formula	symmetry	case	functional	remark	result	measured
Bi2InSbTe6	-	neutral Sb-on-Te antisite defect (next to 1 Bi and 2 In) in a sheet, 20-atom cell	GGA-PBE	-	net spin magnetisation per cell 1 μ_B; maximum site-projected spin moment 0.150 μ_B	-
(100) polar orthorhombic zirconium oxide surface	-	10.5 Å film	LDA	doubtful: it includes the strain energy of another functional's geometry	surface formation energy 1.7 J/m^2	ZrO2 (monoclinic, P21/c): mean surface energy = 2.9 J/m² (surface enthalpy, hydrated surface, averaged over facets, calorimetry on nanoparticles)
(11-20) ordered Ta0.5Nb0.5C surface	P-6m2	9.2 Å film	GGA-PBEsol	-	E_vac − E_F 4.2 eV	-
Sr2Pt2Cd	Immm	(100) surface, 6.8 Å film	GGA-PBE	-	E_vac − E_F 3.2 eV	-